DFT results

transition-state theory on optB88-vdW//r2SCAN+rVV10 gives the reaction O-H* + Hf(NMe2)4 → O-Hf(NMe2)3* + HNMe2 (Hf(NMe2)4 = tetrakis(dimethylamido)hafnium) at a full inhibitor layer of acetylacetone (enol) (bound by Hacac + OH* → C5H7O2* + H2O; 3.3 per nm²), less one molecule per cell, on OH-terminated amorphous HfO₂ (6.7 OH nm⁻²) (supercell area 1.19 nm², p_gas = 10 Pa) (remark: not checked against measurements; a surface atom is drawn up, over an unknown barrier; an unconfirmed saddle; one patch of a glass that a learned potential made; with estimated vibrations) a log10 of the net turnover frequency in s⁻¹ at 150 °C, neglecting competing reactions of -11.3, a log10 of the net turnover frequency in s⁻¹ at 250 °C, neglecting competing reactions of -10.4 and a log10 of the net turnover frequency in s⁻¹ at 350 °C, neglecting competing reactions of -9.8.
transition-state theory on HSE06-D3(BJ)//r2SCAN+rVV10 gives the reaction Mo(PhEt)(PhEt·H)* + H2 → MoH(PhEt)(PhEt·H)* + H* (with that H on an atom that held the fragment) on amorphous SiO2 with 4.1 OH per nm², carrying the product of O-H* + Mo(PhEt)2 → O-Mo(PhEt)(PhEt·H)* (supercell area 1.45 nm², p_gas = 10 Pa) (remark: not checked against measurements; a by-product's leaving isn't counted; a lower path may exist; a product has no bond to the surface, and might desorb; a structure isn't fully relaxed; one patch of a glass that a learned potential made; other bonds change too; the precursor's own reaction is doubtful; the product can fall back, so it assumes a further step that takes 1 s; the saddle covers only part of the step; the slab has a lower form) a log10 of the net turnover frequency in s⁻¹ at 150 °C, neglecting competing reactions of -8.8, a log10 of the net turnover frequency in s⁻¹ at 250 °C, neglecting competing reactions of -8.9, a log10 of the net turnover frequency in s⁻¹ at 350 °C, neglecting competing reactions of -9.2 and a log10 of the net turnover frequency in s⁻¹ at 450 °C, neglecting competing reactions of -9.4.
transition-state theory on rev-vdW-DF2//r2SCAN+rVV10 gives the reaction [C5H7O2]* + MoOF4 → F* + [C5H7O2]MoOF3* at a full inhibitor layer of acetylacetone (enol) (bound by Hacac → C5H7O2* + ½ H2; 3.3 per nm²) on clean Mo(110) (supercell area 1.54 nm², p_gas = 10 Pa) (remark: not checked against measurements; each molecule is taken to wait as the bound ion; from a constrained structure, not a true saddle; the adsorbed precursor is ionized, so this holds only at about one per cell; the product can fall back, so it assumes a further step that takes 1 s; with estimated vibrations) a log10 of the net turnover frequency in s⁻¹ at 250 °C, neglecting competing reactions of -9.4, a log10 of the net turnover frequency in s⁻¹ at 400 °C, neglecting competing reactions of -10.2 and a log10 of the net turnover frequency in s⁻¹ at 550 °C, neglecting competing reactions of -10.8.
transition-state theory on rev-vdW-DF2//r2SCAN+rVV10 predicts that the reaction Hf(NMe2)4 → HfC8H24N4(H2)* (in which the surface's O-H bond parts, with what it took from the surface in brackets; Hf(NMe2)4 = tetrakis(dimethylamido)hafnium) at a full inhibitor layer of bis(dimethylamino)dimethylsilane (bound by SiMe2(NMe2)2 + H* → SiC4H12N* + C2H7N; 3.1 per nm²), less one molecule per cell, on OH-terminated amorphous Ta₂O₅ (4.7 OH nm⁻²) (supercell area 1.27 nm², p_gas = 10 Pa) (remark: not checked against measurements; a lower path may exist; from a constrained structure, not a true saddle; one patch of a glass that a learned potential made; the slab has a lower form; with estimated vibrations) has a log10 of the net turnover frequency in s⁻¹ at 150 °C, neglecting competing reactions of -11.3, a log10 of the net turnover frequency in s⁻¹ at 250 °C, neglecting competing reactions of -10.5 and a log10 of the net turnover frequency in s⁻¹ at 350 °C, neglecting competing reactions of -11.4.
transition-state theory on ωB97M-V//r2SCAN+rVV10 gives the reaction C3H9OSi* + H2O → C3H10OSi + OH* at a full inhibitor layer of (dimethylamino)trimethylsilane (bound by SiMe3(NMe2) + H* → SiC3H9* + C2H7N; 3.0 per nm²) on hydroxylated m-ZrO₂(1̄11) with 4.5 bridging OH/nm² (supercell area 1.33 nm², p_gas = 10 Pa) (remark: r2SCAN+rVV10 missed its lab check on layers' densities and losses; a higher saddle may lie on the way) a log10 of the net turnover frequency in s⁻¹ at 150 °C, neglecting competing reactions of -2.8, a log10 of the net turnover frequency in s⁻¹ at 250 °C, neglecting competing reactions of -1.2, a log10 of the net turnover frequency in s⁻¹ at 350 °C, neglecting competing reactions of -0.8 and a log10 of the net turnover frequency in s⁻¹ at 450 °C, neglecting competing reactions of -0.6.
transition-state theory on rev-vdW-DF2//r2SCAN+rVV10 predicts that the reaction MoO2Br2 → MoO2Br* + Br* on clean Cu(111) (supercell area 0.88 nm², p_gas = 10 Pa) (remark: this method missed its lab check on sticking probabilities; a structure isn't fully relaxed; an unconfirmed saddle; the product can fall back, so it assumes a further step that takes 1 s; with estimated vibrations) has a log10 of the net turnover frequency in s⁻¹ at 150 °C, neglecting competing reactions of 3.8, a log10 of the net turnover frequency in s⁻¹ at 250 °C, neglecting competing reactions of 0.8, a log10 of the net turnover frequency in s⁻¹ at 350 °C, neglecting competing reactions of -1.4 and a log10 of the net turnover frequency in s⁻¹ at 450 °C, neglecting competing reactions of -2.9.
transition-state theory on r2SCAN+rVV10 predicts that the reaction N-H* + Ru(cymene)(chd) → N-Ru(cymene)(chd·H)* (Ru(cymene)(chd) = (1,3-cyclohexadiene)(p-cymene)ruthenium) at a full inhibitor layer of acetylacetone (enol) (bound by Hacac + NH2* → C5H7O2* + NH3; 3.4 per nm²) on amorphous Si₃N₄ film surface with NH₂ and NH site densities of 4.3 and 4.3 nm⁻², respectively (supercell area 1.16 nm², p_gas = 10 Pa) (remark: not checked against measurements; from a constrained structure, not a true saddle; its edge-sharing tetrahedra may be unusually reactive; one patch of a glass that a learned potential made; the final products' energy is unknown; the slab has a lower form; with estimated vibrations) has a log10 of the net turnover frequency in s⁻¹ at 150 °C, neglecting competing reactions of -61.6, a log10 of the net turnover frequency in s⁻¹ at 250 °C, neglecting competing reactions of -50.0 and a log10 of the net turnover frequency in s⁻¹ at 350 °C, neglecting competing reactions of -42.1.
transition-state theory on r2SCAN+rVV10 predicts that the reaction [C4H9S]* + Ru(EtCp)2 → EtCp* + [C4H9S]Ru(EtCp) (Ru(EtCp)2 = bis(ethylcyclopentadienyl)ruthenium) at a full inhibitor layer of butanethiol (bound by BuSH → C4H9S* + ½ H2; 5.7 per nm²) on clean Ru(0001) (supercell area 1.57 nm², p_gas = 10 Pa) (remark: not checked against measurements; from a constrained structure, not a true saddle; the final products' energy is unknown; with estimated vibrations) has a log10 of the net turnover frequency in s⁻¹ at 150 °C, neglecting competing reactions of -92.6, a log10 of the net turnover frequency in s⁻¹ at 250 °C, neglecting competing reactions of -75.2 and a log10 of the net turnover frequency in s⁻¹ at 350 °C, neglecting competing reactions of -63.4.
transition-state theory on optB88-vdW//r2SCAN+rVV10 predicts that the reaction MoCl5 → MoCl5* (between the inhibitors) at a full inhibitor layer of hexanethiol (bound by HexSH → C6H13S* + ½ H2; 6.1 per nm²), less one molecule per cell, on clean W(110) (supercell area 1.48 nm², p_gas = 10 Pa) (remark: not checked against measurements; each molecule is taken to wait as the bound ion; from a constrained structure, not a true saddle; the adsorbed precursor is ionized, so this holds only at about one per cell; the inhibitors move aside, over an unknown barrier; the reference layer relaxed to a lower form; the top may be a constrained point on the way into the layer; with estimated vibrations) has a log10 of the net turnover frequency in s⁻¹ at 250 °C, neglecting competing reactions of -1.5, a log10 of the net turnover frequency in s⁻¹ at 400 °C, neglecting competing reactions of 1.0 and a log10 of the net turnover frequency in s⁻¹ at 550 °C, neglecting competing reactions of 0.8.
transition-state theory on HSE06-D3(BJ)//r2SCAN+rVV10 predicts that the reaction OH* + AcOH → OAc* + H2O (AcOH = acetic acid) on wurtzite-structure (B4) CoO(0001) with 5.7 bridging OH per nm², standing in for the native oxide of cobalt (supercell area 1.40 nm², p_gas = 10 Pa) (remark: r2SCAN+rVV10 missed its lab check on sticking probabilities; an upper limit; no saddle was found; with estimated vibrations) has a log10 of the net turnover frequency in s⁻¹ at 150 °C, neglecting competing reactions of 4.5, a log10 of the net turnover frequency in s⁻¹ at 250 °C, neglecting competing reactions of 4.5, a log10 of the net turnover frequency in s⁻¹ at 350 °C, neglecting competing reactions of 4.4 and a log10 of the net turnover frequency in s⁻¹ at 450 °C, neglecting competing reactions of 4.4.
transition-state theory on optB88-vdW//r2SCAN+rVV10 predicts that the reaction Mo(C6H6)2 → C12H11Mo* + H* (by C-H scission, on the surface's metal atoms) at a full inhibitor layer of butanethiol (bound by BuSH → C4H9S* + ½ H2; 5.6 per nm²), less one molecule per cell, on clean TiN(100) surface (supercell area 1.78 nm², p_gas = 10 Pa) (remark: not checked against measurements; a spectator ligand has slipped on or left its metal; a structure isn't fully relaxed; assumes that the H is carried off; no saddle was found; other bonds change too; the inhibitors move aside, over an unknown barrier; the products lie above the transition state; the reference layer relaxed to a lower form; with estimated vibrations) has a log10 of the net turnover frequency in s⁻¹ at 150 °C, neglecting competing reactions of -34.0, a log10 of the net turnover frequency in s⁻¹ at 250 °C, neglecting competing reactions of -27.5 and a log10 of the net turnover frequency in s⁻¹ at 350 °C, neglecting competing reactions of -23.1.
transition-state theory on ωB97M-V//r2SCAN+rVV10 gives the reaction CH3S* + H* → MeSH at a full inhibitor layer of methanethiol (bound by MeSH + OH* → CH3S* + H2O; 4.5 per nm²) on OH-terminated amorphous Al₂O₃ (7.2 OH nm⁻²) (slab cell with a surface area of 1.11 nm²) (remark: r2SCAN+rVV10 missed its lab check on layers' densities and losses; an unconfirmed saddle; one patch of a glass that a learned potential made; the slab has a lower form; with estimated vibrations) a log10 of the net turnover frequency in s⁻¹ at 150 °C, neglecting competing reactions of -3.6, a log10 of the net turnover frequency in s⁻¹ at 250 °C, neglecting competing reactions of 0.3, a log10 of the net turnover frequency in s⁻¹ at 350 °C, neglecting competing reactions of 2.9 and a log10 of the net turnover frequency in s⁻¹ at 450 °C, neglecting competing reactions of 4.8.